crystal  symmetry  case  method  result
ordered Ge0.125Si0.875  #121  ε_biax = +3% in the (001) plane, all other strains zero  PET-MAD-S 1.6 (machine-learned potential)  strain energy 21.12 meV/atom; avg. in-plane stress (+ = tension) 5.197 GPa
beta-beryllia  -  ε_biax = +2.4% in the (001) plane, all other strains zero  PET-OMat-S+D3(BJ) (machine-learned potential)  strain energy 11.78 meV/atom; avg. in-plane stress (+ = tension) 10.61 GPa
BeGe2MgP4  #82  biaxial ε∥ = -1.2%, (001) plane  GGA-PBEsol  strain energy 2.107 meV/atom; avg. in-plane stress (+ = tension) -1.463 GPa
fluorite-type strontium chloride  #225  biaxial ε∥ = -2.4%, (111) plane  GGA-PBEsol  strain energy 4.792 meV/atom; avg. in-plane stress (+ = tension) -1.098 GPa
Cl6Cs2InLi  #164  +1.5% strain applied along the [1-100] axis  r2SCAN+D3(BJ)-ATM  strain energy 0.545 meV/atom; uniaxial stress (tension positive) 0.407 GPa
boron nitride (BN)  #187  +1.5% strain along the [0001] axis, no transverse cell relaxation  r2SCAN+rVV10  strain energy 0.222 meV/atom; uniaxial stress (tension positive) 0.518 GPa
wurtzite InN  P63mc  -0.8% uniaxial strain along [11-20]  r²SCAN  strain energy 0.498 meV/atom; uniaxial stress (tension positive) -1.276 GPa
A15 iron  #223  ε_biax = +2.4% in the (001) plane, all other strains zero  MEAM (force field)  strain energy 16.22 meV/atom; avg. in-plane stress (+ = tension) 8.480 GPa
NaAg3ZrSe4  P-43m  -2% biaxial strain in the (111) plane  LDA  strain energy 2.069 meV/atom; avg. in-plane stress (+ = tension) -0.657 GPa
Bi2NaO6Sc  #146  ε_biax = +3% in the (0001) plane, all other strains zero  GGA-PBEsol  strain energy 20.92 meV/atom; avg. in-plane stress (+ = tension) 7.510 GPa
zinc metatitanate (ZnTiO3)  #2  biaxial ε∥ = +2%, (001) plane  GGA-PBEsol  strain energy 4.186 meV/atom; avg. in-plane stress (+ = tension) 2.368 GPa
ordered Sn0.25Si0.75  #59  biaxial ε∥ = -2.25%, (010) plane  PET-OMat-S (machine-learned potential)  strain energy 11.69 meV/atom; avg. in-plane stress (+ = tension) -3.543 GPa